Simulation summary

| Formula | Space group | Case | Method | Remark | Result |
|---|---|---|---|---|---|
| rhombohedral Li2CdSiGe2 | R3m | - | DFT (PBE) | - | electronic DOS in a window of about ±0.4 eV centered on the Fermi energy 0.226 states/eV per atom |
| orthorhombic ordered W0.25Mo0.75S2 | Pmm2 | neutral S-on-Mo antisite defect (site 3 of 3), simulation box of 24 atoms | PBE+D3(BJ) | - | average outward breathing displacement of the defect's nearest neighbours 0.017 angstrom; largest displacement of a host atom 0.056 angstrom |
| monoclinic W2MoSi6 | C2/m | (110) surface, film thickness 8.5 Å | DFT (PBEsol) | doubtful: it includes the strain energy of another functional's geometry | surface energy per unit area 2.66 J m⁻² |
| WC-type zirconium monotelluride | - | - | DFT (PBE) | - | bulk modulus B 95 GPa |
| YAl3N4 | P3m1 | - | HSE06 hybrid DFT | - | calculated VBM–CBM gap 3.42 eV |
| B20 manganese monosilicide | - | (001) surface, film thickness 6.7 Å | r2SCAN meta-GGA | doubtful: it includes the strain energy of another functional's geometry | surface energy per unit area 1.82 J m⁻² |
| orthorhombic hafnium silicate (HfSiO4) | Cmmm | Sb-on-Si substitution, substitution level 1/4 | DFT (PBEsol) | doubtful | M_tot per cell 0.240 μ_B; largest local magnetic moment (spin contribution) 0.063 μ_B |
| SnReS4 | P-6m2 | Sb substituting for S (next to 3 Re), 1 in 16 | r2SCAN+rVV10 | doubtful: it includes the strain energy of another functional's geometry | substitution energy E_sub 0.53 eV |
| Cd3S2Se | P3m1 | neutral Ne interstitial, 54-atom cell, from the pure elements | PET-OMat-S (machine-learned potential) | - | energy of formation 1.18 eV |
| WGeSi | Cmmm | (100) surface, 7.0 Å film | DFT (PBE) | - | electron work function 4.37 eV |
| monoclinic Sn2CdSeTe2 | P21/m | (010) surface, film thickness 6.6 Å | DFT (PBE) | - | surface energy per unit area 0.28 J m⁻² |
| hexagonal iron selenide (FeSe) | P63/mmc | (11-20) surface, film thickness 3.7 Å | DFT (PBEsol) | - | surface energy per unit area 0.40 J m⁻² |
| trigonal ordered In0.5Al0.5P | P3m1 | - | GFN1-xTB (tight binding) | - | highest Gamma-point phonon wavenumber of the calculated cell 371.8 cm⁻¹ |
| rhombohedral CoNiSi4 | R-3m | (11-20) surface, film thickness 7.5 Å | DFT-LDA | - | electron work function 5.21 eV |
| trigonal In6PAs3Sb2 | P3m1 | neutral As-on-In antisite defect (site 1 of 6), 36-site supercell, all Δμ = 0 relative to the elemental phases | DFT (PBE) | - | energy of formation 0.33 eV |
| GaAl2Sb3 | P3m1 | - | PET-OMAD-S (machine-learned potential) | - | volume per atom 28.9 Å³/atom |